Calculated properties

Task: estimate the r2SCAN meta-GGA result for PdCo3Si8 (space group Cmmm).
Answer: DOS within ~0.4 eV of E_F 0.244 states/eV per atom

Q: What does DFT (PBEsol) give for the Cd_Mg defect (site 2 of 2) in ordered Sr0.5Ca0.5Mg2 (space group #186) (doped with 4.17% cadmium)?
A: The DOS within ~0.4 eV of E_F is 0.693 states/eV per atom.

Task: estimate the DFT (PBE) result for the (010) surface of MnP-type PdGe (space group Pnma) (7.1 Å film).
Answer: DOS within ~0.4 eV of E_F 0.420 states/eV per atom

Q: What does SCAN give for Au3Cu (space group Pm-3m)?
A: The DOS within ~0.4 eV of E_F is 0.287 states/eV per atom.

Q: What does DFT (PBE) give for a neutral Cu vacancy (12-fold site) in Mg3PdCu8 (space group P-4m2) (24-atom cell)?
A: The DOS within ~0.4 eV of E_F is 0.337 states/eV per atom.

Task: estimate the DFT-LDA result for Zr2CN (space group Pm).
Answer: DOS within ~0.4 eV of E_F 0.360 states/eV per atom

Task: estimate the DFT (PBE) result for Bi substituting for Ta in TaNb2C3 (space group Immm) (under +2% of biaxial strain in the (001) plane ({110} on the underlying cubic axes), 1 in 5).
Answer: DOS within ~0.4 eV of E_F 0.303 states/eV per atom

Q: What does WC give for Al3Fe2Ni (space group #164) (remark: doubtful)?
A: The DOS within ~0.4 eV of E_F is 0.576 states/eV per atom.